{"formula": "(0001) face of beta-Si₃N₄ carrying 6.0 NH₂ sites and 6.0 NH sites per nm²", "case": "band of the scissor of NH2 bonded to Mo (one mode per cell) at the reacting site after the step N-MoF5* + NH3 → N-MoF4(NH2)* + HF (earlier: MoF6 binds at N-H and loses F as HF; one surface proton had also moved), A_cell = 1.5 nm²", "xc": "rev-vdW-DF2", "remark": "not checked against measurements; the product may have lower forms", "IR band intensity per simulation cell (electric field along the surface normal) [km/mol]": 10}
{"formula": "α-cristobalite SiO₂(101) surface with 4.9 single silanol groups per nm²", "case": "band of the bend of OH bonded to Hf and Si (one mode per cell) at the reacting site after the step Hf-O-H* + GaMe3 → Hf-O-GaMe2* + CH4 (earlier: HfCl4 binds at O-H and loses Cl as HCl, then H2O replaces the grafted group's Cl with OH, releasing HCl (three times)), A_cell = 1.6 nm²", "xc": "rev-vdW-DF2", "remark": "not checked against measurements; the product may have lower forms", "IR band intensity per simulation cell (electric field along the surface normal) [km/mol]": 9.4}
{"formula": "otherwise H-covered Si(001)-2×1", "case": "band of the twist of BH2 bonded to two Si (one mode per cell) at the reacting site after the step BH3(g) → BH2* + H* (at neighbouring atoms of two dimers in one row (bare Si and bare Si)), 2.4 nm² cell", "xc": "r2SCAN+rVV10", "remark": "not checked against measurements; the product may have lower forms", "IR band intensity per simulation cell (electric field along the surface normal) [km/mol]": 0.0}
{"formula": "bare Ru(0001)", "case": "band of the symmetric Ru-Si stretch of SiH bonded to three Ru (one mode per cell) at the reacting site after the step SiH3(NiPr2) → SiH3* + NiPr2*, 1.0 nm² cell", "xc": "DFT-PBEsol", "remark": "not checked against measurements; the product may have lower forms", "IR band intensity per simulation cell (electric field along the surface normal) [km/mol]": 1.0}